Simulation summary

Task: estimate the DD-PBE0 on HSE06 geometries result for a C atom occupying an O lattice site (C_O) in MgO (magnesium oxide) (charge +1, spin 3/2, about Oh symmetry, nucleus: Mg with 5 O at 1.98 to 2.10 Å and 1 C at 2.25 Å, 2.25 Å from the atom with the most spin, mean of 6 alike).
Answer: magnesium-25 quadrupole coupling constant eQV_zz/h 0.95 MHz and spin density integrated over the atom's Voronoi cell 0.045 electrons